{"compound": "CsRbNiBr5 (cesium rubidium nickel bromide)", "space_group": "Imm2", "system": "on the lattice of CsRbNiCl5", "method": "r²SCAN", "max. atomic spin moment ms [μB]": 0.876}
{"compound": "BaAg2ZnSi (barium silver zinc silicide)", "space_group": "Imm2", "method": "r²SCAN", "crystallographic density Dx [g cm⁻³]": 6.554, "average nearest-neighbor distance ⟨dNN⟩ [Å]": 2.789, "unit-cell parameter a [Å]": 4.535, "length of lattice vector b [Å]": 4.642, "cell length c [Å]": 10.75, "mean distance d_avg of the 4 nearest atoms from the Si site [Å]": 2.654}
{"compound": "CaTiAs2O8", "space_group": "P-3", "method": "HSE06", "calculated lowest direct bandgap [eV]": 3.855, "median optical transition energy [eV]": 9.040}
{"compound": "La3SnN2 (lanthanum tin nitride)", "space_group": "I4/mmm", "system": "at 3 GPa", "method": "BEEF-vdW", "volume [Å³ per atom]": 24.0}
{"compound": "TiSnTaS6 (titanium tin tantalum sulfide)", "space_group": "R3", "system": "-0.8% biaxial strain in the (0001) plane", "method": "optB88-vdW", "DOS near EF (about ±0.2 eV) [states/eV per atom]": 0.206}
{"compound": "Na4TeO5", "space_group": "I4", "system": "+1% biaxial strain in the (110) plane, other dimensions held", "method": "r²SCAN", "strain-induced change in total energy [meV/atom]": 0.939, "mean in-plane stress (negative in compression) [GPa]": 1.154}
{"compound": "SrAg2Te2 (strontium silver telluride)", "space_group": "I4/mmm", "method": "HSE06", "enthalpy of formation [eV/atom]": -0.82}
{"compound": "Ba3ZnAs2O", "space_group": "P4/mmm", "system": "at 1 GPa", "method": "GLLB-SC", "mh* (harmonic average over directions) [mₑ]": 0.367}
{"compound": "C5H3I2N", "space_group": "Fmm2", "system": "at 1 GPa", "method": "rVV10", "calculated band gap [eV]": 2.50}
{"compound": "RbCN", "space_group": "Pmmn", "method": "HSE06", "calculated lowest direct bandgap [eV]": 7.145, "mh* (harmonic average over directions) [mₑ]": 3.555, "G_VRH [GPa]": 4.54, "Hill-averaged Young's modulus [GPa]": 12.28, "Poisson's ratio (Hill)": 0.352, "polycrystalline P-wave velocity [km/s]": 2.944}
{"compound": "W2Mo2SeTe7", "space_group": "P3m1", "system": "-1% uniaxial strain along [1-100]", "method": "LDA", "mh* (harmonic average over directions) [mₑ]": 1.657}
{"compound": "CrRh intermetallic", "space_group": "Amm2", "method": "PBEsol", "enthalpy of formation [eV/atom]": -0.06}
{"compound": "hafnium triselenide", "space_group": "P21/m", "system": "+1.5% uniaxial strain along [010]", "lab value": "unstrained HfSe3 (ZrSe3 type, P21/m): optical gap = 1.02 eV (diffuse reflectance spectroscopy)", "method": "r²SCAN+rVV10", "calculated band gap [eV]": 0.68}
{"compound": "Ba2C3", "space_group": "Pnnm", "method": "PBEsol", "volume [Å³ per atom]": 22.7}
{"compound": "Yb2AgAuIn4 intermetallic", "space_group": "Amm2", "system": "-3% uniaxial strain along [010]", "method": "PBEsol", "volume [Å³ per atom]": 22.6}
{"compound": "Ti2NbWC3", "space_group": "Cm", "method": "r²SCAN", "DOS near EF (about ±0.2 eV) [states/eV per atom]": 0.377}
{"compound": "TiNi5Cu2 intermetallic", "space_group": "I4/mmm", "system": "+1.6% biaxial strain in the (001) plane", "method": "MACE-MPA-0 (machine-learned potential)", "volume [Å³ per atom]": 11.8}
{"compound": "Cr3GaHfSe8", "space_group": "R3m", "system": "spins up-up-down", "method": "r²SCAN", "max. atomic spin moment ms [μB]": 2.837, "magnetic energy difference ΔE vs. the FM-start calculation [meV per Cr atom]": 35.77}
{"compound": "KPbTa2O6 (potassium lead tantalum oxide)", "space_group": "Fm-3m", "method": "WC", "DOS near EF (about ±0.2 eV) [states/eV per atom]": 0.245}
{"compound": "Li2ZnBr2I2", "space_group": "P1", "system": "-1% uniaxial strain along [010]", "method": "SG4", "electron effective mass m* [mₑ]": 0.38}
{"compound": "PdPt2AgO6 (palladium platinum silver oxide)", "space_group": "Cmmm", "system": "+0.8% biaxial strain in the (001) plane", "method": "PET-MAD-S 1.6 (machine-learned potential)", "strain-induced change in total energy [meV/atom]": 1.643, "mean in-plane stress (negative in compression) [GPa]": 2.760}
{"compound": "CoPtNi2Si5 (cobalt platinum nickel silicide)", "space_group": "P3m1", "method": "HSE06", "calculated band gap [eV]": 0.00}
{"compound": "B8P6SbAs", "space_group": "Amm2", "system": "-2.4% uniaxial strain along [001]", "method": "r²SCAN", "calculated lowest direct bandgap [eV]": 1.102}
{"compound": "Mg5Y intermetallic", "space_group": "Cmmm", "method": "PBEsol", "enthalpy of formation [eV/atom]": -0.05}